{"compound": "CaHfO3", "space_group": "R-3", "method": "DFT-r2SCAN", "m_n* parallel to the (001) plane [m0]": 0.64, "electron effective mass along c [m0]": 0.68}
{"compound": "Hg3Ta2(SO4)F10", "space_group": "Fdd2", "method": "r²SCAN+rVV10", "electron effective mass along [010] [m0]": 0.58, "m_e* along a [m0]": 0.71, "electron effective mass along c [m0]": 35}
{"compound": "monoclinic C9H14N2O6", "space_group": "P21", "method": "r²SCAN+rVV10", "m_e* along a [m0]": 3.1, "electron effective mass along [010] [m0]": 44}
{"compound": "trigonal NiRhRuO6", "space_group": "P-31c", "method": "r²SCAN+U", "m_n* parallel to the (001) plane [m0]": 2.4, "electron effective mass along c [m0]": 17}